Computed values

Within r²SCAN ΔSCF on r²SCAN+rVV10 geometries, an O atom (in ClHHfO; bonded to H and Hf) of the adsorbed product of the step (O)2HfCl2* + H2O → (O)2HfCl(OH)* + HCl (earlier: HfCl4 binds at O-H and loses Cl as HCl, then the grafted group loses Cl as HCl to another O-H) on amorphous SiO2 with a surface OH density of 4.1 nm⁻² (areal coverage of 0.69 per square nanometer) (remark: not checked against measurements; one small patch, and a learned potential made the glass; the surface is metastable, as it has a lower form; the product may have lower forms) is found to have a shift in O 1s core ionisation energy relative to oxygen attached to 2 H in H2O gas of -1.98 eV, an initial-state component of the O 1s binding energy shift with respect to O coordinated by 2 H atoms in gaseous H2O of 0.49 eV and an O 1s core-level shift minus its initial-state part, relative to O bonded to 2 H in gas-phase H2O of -2.47 eV.
gaseous GeH3SiH3 was studied in ωB97X-D3(BJ), where its magnitude of the dipole moment equals 0.12 D.
an unsupported (101) nanosheet comprising 7 cationic layers of orthorhombic Pbcn-HfO2 (indexed with a = 4.9 Å, b = 5.7 Å, c = 5.2 Å, no adsorbates) was studied in r²SCAN on r²SCAN+rVV10 geometries (remark: not checked against measurements), where its surface energy γ (mean of both faces) equals 1.75 J/m², its ΔE_tot w.r.t. the bulk P21/c phase equals 731.2 meV per cation, its ΔE_bulk of the parent phase relative to the m-phase (P21/c) equals 92.7 meV per cation and its magnitude of the vacuum-level offset between the two faces equals 0.31 eV.
the reaction Ti(CH3)2(Cp)* → Ti(CH3)2* + (Cp)* on Si-terminated C49-TiSi2(021) (axes a < c < b) was studied in rev-vdW-DF2, where its length of the breaking Ti-C bond in the transition state equals 3.14 Å, its imaginary frequency of the transition state (magnitude, rigid slab) equals 45 cm^-1, its transition-state net Bader charge of the adsorbate equals -0.31 e and its zero-point energy contribution to the forward activation barrier equals -0.08 eV.
the dissociation of adsorbed Al(C2H5)3I into adsorbed Al(C2H5)2I and C2H5 on the Al-terminated Al3Ta(110) surface was studied in r²SCAN+rVV10//rev-vdW-DF2 (remark: the same calculation in rev-vdW-DF2 missed its lab check; the saddle is mainly another motion than the bond's breaking), where its barrier height from the adsorbed reactant to the transition state equals 0.46 eV.
Within transition-state theory with Eckart tunneling on r²SCAN-D4//ωB97X-D3(BJ), the gas-phase protolysis Si(CH3)3(N(CH3)2) + HCl → SiCl(CH3)2(N(CH3)2) + CH4 (remark: the same calculation in ωB97M-V missed its lab check on rates) is found to have a log10 k_HPL at 100 °C (k in cm³/molecule/s) of -29.7, a log10 k_HPL at 200 °C (k in cm³/molecule/s) of -26.4, a log10 k_HPL at 300 °C (k in cm³/molecule/s) of -24.2 and a log10 k_HPL at 400 °C (k in cm³/molecule/s) of -22.6.
Within r2SCAN, substitutional Si on the Rh site at the maximum of the generalized stacking fault energy (GSFE) curve for 1/6[11-2] slip on the (111) plane in Rh (Fm-3m, no. 225) (remark: not checked against measurements) is found to have an E_seg at the site nearest the fault plane, negative for binding of -0.126 eV and a Δγ per 1% of sites (dilute random solution estimate) of -9.8 mJ/m².
the gas-phase dissociative ionization e⁻ + TiCp(NH2)2 → Ti(NH2)2 + Cp⁺ + 2 e⁻ was studied in ωB97M-V//ωB97X-D3(BJ) (remark: not checked against measurements), where its thermodynamic threshold energy at 0 K equals 12.53 eV.
Within ωB97M-V//ωB97X-D3(BJ), the gas-phase dissociative electron attachment e⁻ + SbOBr2 → SbOBr + Br⁻ (remark: not checked against measurements) is found to have a thermodynamic threshold energy at 0 K of -2.03 eV.
Within rev-vdW-DF2//r²SCAN+rVV10, SiH3(NMe2) adsorbed on Ge(100)-(2×1), with one OH and one H on each dimer, and every OH on the same side of the row (associative (non-dissociative) adsorption at 0.78 nm⁻²) (remark: not checked against measurements; at best metastable, as a reacted form is lower in r2SCAN+rVV10) is found to have an adsorption energy (negative if bound) of -0.63 eV.
Within transition-state theory on optB88-vdW//r²SCAN+rVV10, bis(ethylbenzene)molybdenum adsorbed on a full inhibitor layer of butylphosphonic acid (bound by BuPO3H2 + OH* → PC4H10O3* + H2O; 5.4 per nm²) on OH-terminated amorphous Al2O3 (7.2 OH nm⁻²) (1.11 nm² supercell) (remark: not checked against measurements; crowded by its periodic images; one patch of a glass that a learned potential made; the reference layer relaxed to a lower form; the slab has a lower form; with estimated vibrations) is found to have an Arrhenius activation energy Ea,des for desorption of the intact molecule, T = 250 °C of 0.99 eV, a log10 of the first-order rate constant for molecular desorption in s⁻¹ at 150 °C of 6.7, a log10 of the first-order rate constant for molecular desorption in s⁻¹ at 250 °C of 8.9 and a log10 of the first-order rate constant for molecular desorption in s⁻¹ at 350 °C of 10.4.
Within optB88-vdW//rev-vdW-DF2, NO/Mo(110) (remark: the same calculation in rev-vdW-DF2 missed its lab check on binding energies) is found to have a harmonic Gibbs free energy of adsorption at 10 Pa and 200 °C of -2.57 eV, a harmonic Gibbs free energy of adsorption at 10 Pa and 300 °C of -2.32 eV and a harmonic Gibbs free energy of adsorption at 10 Pa and 400 °C of -2.07 eV.
the gas-phase dissociative electron attachment e⁻ + TaHF2 → TaHF + F⁻ was studied in CCSD(T)//ωB97X-D3(BJ) (remark: not checked against measurements; a ground state's spin is unsure), where its thermodynamic threshold energy at 0 K equals 3.59 eV.
An O atom (neighbours Zn at 1.95 Å (which has 4 O), In at 2.08 Å (5 O), Ga at 2.15 Å (5 O), Zn at 2.18 Å (5 O)) in amorphous phase of In-Ga-Zn-O with 2:1:2 cation stoichiometry (quenched structure 2, no defects, broadening of 1 eV, energy axis shifted so the ZnO peak matches experiment) was studied in LAK with a full core hole on r²SCAN geometries (remark: not checked against measurements; a learned potential made the glass), where its O K-edge σ_abs at peak 1 of 4 equals 0.78 Mb, its X-ray absorption cross-section σ at the 2nd of 4 O K-edge peaks equals 0.79 Mb, its O K-edge absorption cross section at the 3rd of 4 peaks equals 0.73 Mb and its absolute height of the 4th of 4 oxygen K-edge XAS peaks equals 0.38 Mb.
Within r²SCAN+rVV10//rev-vdW-DF2, CH3 adsorbed on a (111) iridium surface already carrying 7.8 CH3 per square nanometer (surface cell area 1.03 nm²) (remark: the same calculation in rev-vdW-DF2 missed its lab check on clean surfaces) is found to have an adsorption energy E_ads (negative = bound) of -1.20 eV and a change in E_ads with respect to the pristine surface (positive = less strongly bound) of 0.96 eV.
Within ωB97X-D3(BJ), the product complex of the gas-phase reaction HfCp2Cl2 + Si(OH)2(OSiH3)2 → Hf(OSi(OH)(OSiH3)2)CpCl2 + CpH (singlet; second reactant: a molecular model of a geminal silanol; surface modeled: silica) is found to have a S_rel (298 K, 1 bar, separated reactants as zero) of -183.8 J/(mol K) and a Hirshfeld partial charge summed over the first reactant's atoms of 0.26 e.